Ni3Au3Sn2 in Amm2
functional: PET-OMat-S (machine-learned potential)
remark: doubtful: it relaxed to a cell whose proportions differ from the given one's by over 8%
lowest optical phonon at the zone centre (negative if imaginary): 15.10 cm⁻¹